Simulation summary

* cubic InSb in F4̄3m, under [110] uniaxial tensile stress: DFT (r2SCAN) (remark: on a coarse k-mesh that may miss the band edges) band-gap energy at the highest point of the r2SCAN stress–strain curve 0.00 eV